DFT results

Crystal  Symmetry  System  Method  Remark  Result  experiment
Cu2GaAlO4  C2/m  -  MACE-MPA-0+D3(BJ) (machine-learned potential)  without LO-TO splitting  highest zone-center phonon frequency 695 cm⁻¹  -
Ca2NiWO6  Fm-3m  -  MACE-MPA-0 (machine-learned potential)  -  shear modulus (Hill average) 75.48 GPa; Young's modulus (Hill average) 195.9 GPa; elastic constant C11 273.3 GPa; elastic constant C12 105.5 GPa; elastic constant C44 70.36 GPa  -
orthorhombic CrVO4  -  -0.5% uniaxial strain along [001]  HSE06  -  largest spin moment on one atom 2.856 μB  unstrained CrVO4 (CrVO4 type, Cmcm): ordered moment 2.1 μB (for Cr, neutron diffraction)
CdHgZnS3  Cm  -  r2SCAN  -  formation energy -0.6 eV per atom  -